Simulation summary

bismuth niobium oxide BiNbO4 [Cmc2_1], +1.5% [010] uniaxial strain
functional: DFT (r2SCAN)
longest Bi bond length in the first coordination shell: 2.828 Å
⟨ε_⊥⟩: -0.144 %

CoAuBi3 [P21/m], +2% biaxial strain in the (001) plane
functional: DFT (r2SCAN)
longest Bi bond length in the first coordination shell: 3.068 Å
(001) out-of-plane strain: -2.290 %

bismuth oxide Bi4O7 [P-1], (100) plane strained biaxially by +1.5%
functional: DFT (r2SCAN)
longest Bi bond length in the first coordination shell: 2.830 Å
(100) out-of-plane strain: -0.897 %

Ag2BiAsO6 [C2], -1.2% uniaxial strain along [100]
functional: DFT (r2SCAN)
longest Bi bond length in the first coordination shell: 2.130 Å
⟨ε_⊥⟩: 0.531 %

Y4AsBiSb2 [Cmmm], (001) plane strained biaxially by -3.6%
functional: DFT (r2SCAN)
longest Bi bond length in the first coordination shell: 3.136 Å
(001) out-of-plane strain: 2.577 %

sodium bismuth hafnium oxide NaBiHf2O6 [Imm2], +2% [001] uniaxial strain
functional: hybrid DFT (HSE06)
longest Bi bond length in the first coordination shell: 2.783 Å
⟨ε_⊥⟩: -0.443 %

Ti4Bi2Sb5As [Amm2]
functional: DFT (r2SCAN)
longest Bi bond length in the first coordination shell: 3.001 Å

Rb2BiSbO4 [C2], -3% uniaxial strain along [100]
functional: DFT (r2SCAN)
longest Bi bond length in the first coordination shell: 2.309 Å
⟨ε_⊥⟩: 1.246 %

Bi2Ti4O11 [C2/m], -1% biaxial strain in the (001) plane
functional: hybrid DFT (HSE06)
longest Bi bond length in the first coordination shell: 2.435 Å
(001) out-of-plane strain: 0.965 %

bismuth bromide BiBr3 [C2/m], (001) plane strained biaxially by +1%
functional: r²SCAN+rVV10
longest Bi bond length in the first coordination shell: 2.882 Å
(001) out-of-plane strain: -0.579 %

scandium indium bismuth oxide ScInBiO2 [I4mm], (001) plane strained biaxially by +2.4%
functional: DFT (r2SCAN)
remark: doubtful
longest Bi bond length in the first coordination shell: 3.821 Å

Rb-Li-Bi compound Rb2LiBi [Cmcm]
functional: hybrid DFT (HSE06)
longest Bi bond length in the first coordination shell: 2.752 Å